[r2SCAN with semicore states] low-density a-InGaZnO₄ model with ρ = 5.24 g·cm⁻³, O atom (bonded to 2 Ga and 1 Zn at 1.83 to 1.89 Å), no defects, quench #4 (remark: such values missed their lab check; a learned potential made the glass): ¹⁷O NMR quadrupolar coupling parameter C_Q = 4.69 MHz